Computed values

- KLiSnS2 (space group C2/m), at 4 GPa: DD-RSH-CAM theoretical band gap 3.2 eV